{"formula": "orthorhombic CsPbBr₃", "sg": "Pnma, #62", "case": "uniaxially strained by -0.8% along [010]", "xc": "r²SCAN", "longest Cs bond length in the first coordination shell [Å]": 3.938, "mean transverse normal strain [%]": 0.301}
{"formula": "Al₃SnCu₂", "sg": "Fmm2, #42", "xc": "PET-OMat-S (machine-learned potential)", "bulk modulus B [GPa]": 77}
{"formula": "AlSbSiS", "sg": "P3m1, #156", "xc": "r2SCAN+D3(BJ)", "electron effective mass m* [m₀]": 0.48}
{"formula": "RbNa₂TeF", "sg": "P4/mmm, #123", "xc": "HLE17", "harmonic mean of the directional hole effective masses [m₀]": 0.918}
{"formula": "BaSr₂Te₃", "sg": "P3̄m1, #164", "xc": "PET-OMAD-S (machine-learned potential)", "V/N [Å^3/atom]": 38}
{"formula": "Rh₂CuAl₉", "sg": "P3̄m1, #164", "xc": "PET-OMat-S (machine-learned potential)", "lowest q = 0 optical phonon frequency ν_opt (minus sign if imaginary) [cm-1]": 93.85}
{"formula": "MnS₂", "sg": "R3̄m, #166", "xc": "vdW-DF-cx", "N(E) within ~0.2 eV of EF [states/eV per atom]": 0.485, "mean Fermi speed [10⁵ m/s]": 2.632, "spin polarization near EF [%]": -9.61, "highest spin moment of any atom [μB]": 2.739, "experiment": "MnS2 (pyrite, Pa-3): ordered moment = 5 μB (for Mn)"}
{"formula": "KMg₂Cd₂As₃", "sg": "R3̄m, #166", "xc": "r²SCAN", "V/N [Å^3/atom]": 26}
{"formula": "ScGaAl₂N₄", "sg": "P4mm, #99", "xc": "GGA-PBEsol", "calculated band-gap energy [eV]": 0.6}
{"formula": "ZrTe₂", "sg": "P2₁/m, #11", "xc": "r²SCAN", "remark": "without LO-TO splitting", "maximum zone-center phonon frequency (no LO-TO splitting) [cm-1]": 201}
{"formula": "CsKHgO₂", "sg": "I4mm, #107", "case": "at the lattice parameters of CsRbHgO₂", "xc": "B3LYP", "calculated lowest direct band-gap energy E_dir [eV]": 3.768}
{"formula": "InAl₅As₃Bi₃", "sg": "P3m1, #156", "case": "at the lattice parameters of InAl₅As₃Sb₃", "xc": "HSE", "calculated lowest direct band-gap energy E_dir [eV]": 0.391}
{"formula": "TaVMoRu", "sg": "F4̄3m, #216", "xc": "PET-OMat-S (machine-learned potential)", "remark": "without LO-TO splitting", "maximum zone-center phonon frequency (no LO-TO splitting) [cm-1]": 232}
{"formula": "Lu₂OSeF₂", "sg": "R3̄m, #166", "xc": "GGA-PBEsol", "remark": "without LO-TO splitting", "maximum zone-center phonon frequency (no LO-TO splitting) [cm-1]": 530}
{"formula": "CoNi₃Pd₂", "sg": "P3m1, #156", "xc": "HSE", "N(E) within ~0.2 eV of EF [states/eV per atom]": 0.336, "spin polarization near EF [%]": -27.35, "highest spin moment of any atom [μB]": 2.013}
{"formula": "Mg3Co2Cu", "sg": "Cmmm", "xc": "HSE", "N(E) within ~0.2 eV of EF [states/eV per atom]": 0.288, "modulus of rigidity (Hill average) [GPa]": 63.00, "Young's modulus (Voigt–Reuss–Hill average) [GPa]": 154.2, "ν_VRH": 0.224, "longitudinal sound speed in the polycrystalline material [km/s]": 5.913, "isotropic aggregate VS [km/s]": 3.526}